{"formula": "amorphous In-Ga mixed oxide with a molar In-to-Ga ratio of 2:1", "case": "In atom (neighbours O at 2.11, 2.12, 2.16, 2.19, 2.29 and 2.35 Å; nearest metal Ga at 3.05 Å; 2.94 Å from the defect) at interstitial H (charge +1; as a hydroxyl; nearest metals Ga at 2.4 Å, Ga at 2.4 Å, Ga at 2.4 Å, In at 2.8 Å and In at 2.9 Å)", "xc": "r2SCAN ΔSCF", "remark": "not checked against measurements; a learned potential made the glass; without the cell's charged background, about 0.2 eV higher per unit of positive charge", "In 3d BE shift vs. mean In BE of the defect-free film [eV]": 0.14}
{"formula": "alpha-GaN", "case": "point defect Rh_i, charge 0, spin 1/2, about C1 symmetry, nucleus: Ga with 4 N at 1.91 to 1.95 Å, 4.16 Å from the atom with the most spin", "xc": "DD-PBE0 on HSE06 geometries", "remark": "the isotropic part lacks core polarization", "isotropic hf interaction constant a of ⁶⁹Ga [MHz]": 66.4, "anisotropic part (A∥ − a_iso)/2 of the ⁶⁹Ga hyperfine interaction [MHz]": 5.10}
{"formula": "MgAl2O4 spinel", "sg": "Fd-3m", "case": "Pd on Mg's site", "xc": "DFT-HSE06", "remark": "less sure for a partly filled d or f shell; a charge may not be stable; the carriers may be the host's own; the host's gap may be too narrow", "(2+/+) CTL above the VBM [eV]": 0.26, "(2+/+) CTL below the CBM [eV]": 6.92}
{"formula": "otherwise Cl-passivated Ge(001)-2×1 surface", "case": "reaction GaCl3(g) → GaCl2* + Cl* (dissociative adsorption) at the two atoms of one dimer (bare Ge and bare Ge), surface supercell of 2.56 nm²", "xc": "rev-vdW-DF2//r2SCAN+rVV10", "remark": "r2SCAN+rVV10 missed its lab check on barriers; a higher saddle may lie on the way; a lower path may exist; the saddle covers only a later part of the step; the saddle covers only part of the step", "backward reaction barrier [eV]": 0.09}
{"formula": "unsupported (010) nanosheet comprising 6 cationic layers of orthorhombic Pca21-Hf0.5Zr0.5O2", "case": "c as the polar axis, Hf layers alternating with Zr layers, each surface carrying 2 adsorbed H2O per 27 Å²", "xc": "r2SCAN on r2SCAN+rVV10 geometries", "remark": "the same calculation in r2SCAN+rVV10 missed its lab check", "surface formation energy (mean of both faces, relative to the crystal and free H2O at 0 K) [J/m2]": -0.17}
{"formula": "aminated monoclinic HfO2(001) with 3.8 × 10¹⁴ cm⁻² bridging NH2 and 3.8 × 10¹⁴ cm⁻² bridging OH", "case": "O atom (bonded to H and C, and to Hf of the surface; accepting an H bond from N, donating an H bond to O) of intact adsorbed MeOH, surface coverage 0.95 nm⁻²", "xc": "HSE06 ΔSCF on r2SCAN+rVV10 geometries", "remark": "not checked against measurements; the surface is metastable, as it has a lower form", "O 1s core-level shift relative to O bonded to H and C in gas-phase methanol [eV]": -0.94}
{"formula": "amorphous phase of In-Ga-Zn-O with 5:1:3 cation stoichiometry", "case": "O atom (bonded to 1 In, 2 Ga and 1 Zn at 1.88 to 2.19 Å), non-defective cell, melt-quench realization 6", "xc": "r2SCAN with semicore states", "remark": "such values missed their lab check; a learned potential made the glass", "¹⁷O C_Q [MHz]": 2.78}
{"formula": "clean Co(0001)", "case": "O atom (in CO; bonded to C) of the adsorbed product of the step Mo(CO)6 → Mo(CO)5* + CO*, surface coverage 1.19 nm⁻²", "xc": "r2SCAN on r2SCAN+rVV10 geometries", "remark": "the product may have lower forms", "Bader charge on O in the ground state [e]": -1.08, "final-state partial charge on O from Bader analysis, including the charge of the core hole [e]": -0.72, "core-hole-induced increase in the adsorbate's Bader electron count (overestimates CT)": 0.97}
{"formula": "reaction of H2PO4⁻(aq) with the low-k SiOCH model cluster Si(CH3)(OH)2-OSi(OH)3 that cleaves the Si–O bond", "case": "associative attack at 1 molar etchant, with 3 more water molecules included explicitly", "xc": "r2SCAN-D4/SMD//B3LYP-D4", "remark": "this method missed its lab check", "free energy of activation ΔG_act (25 °C, max. rise from reactants or any prior minimum) [kJ/mol]": 83.8, "log10(k_Eyring/s⁻¹) per bond at 25 °C with 1 mol/L etchant": -1.9}
{"formula": "clean Mo(110)", "case": "band of the rock of CH3 bonded to Si (mixed with the rock of CH3 bonded to Mo and Si; the higher in wavenumber of 2 such; one mode per cell) at the reacting site after the step SiHMe3 → SiMe3* + H*, simulation cell of 1.1 nm²", "xc": "r2SCAN+rVV10", "remark": "not checked against measurements; the product may have lower forms", "IR band intensity per simulation cell (electric field along the surface normal) [km/mol]": 0.0}
{"formula": "wurtzite ZnO", "sg": "P63mc", "case": "Na on Zn's site next to Na on Zn's site, charge -1, spin 1/2, about Cs symmetry, nucleus: Zn with 4 O at 1.96 to 1.98 Å, 4.81 Å from the atom with the most spin, mean of 2 alike", "xc": "DD-PBE0 on HSE06 geometries", "remark": "the isotropic part lacks core polarization", "isotropic hyperfine coupling constant of ⁶⁷Zn [MHz]": -0.92, "b(⁶⁷Zn) (hyperfine convention A∥ = a + 2b) [MHz]": 0.15}
{"formula": "bulk BAs (F-43m) in which 1.56% of the arsenic sites are occupied by carbon (impurity density 5.7×10²⁰ cm⁻³)", "case": "neutral dopants arranged periodically, fixed undoped r2SCAN cell, without spin-orbit interaction", "xc": "HSE06 on r2SCAN geometries", "remark": "this method missed its lab check", "calculated change in the gap between the host-like VBM and CBM on doping [eV]": -0.029}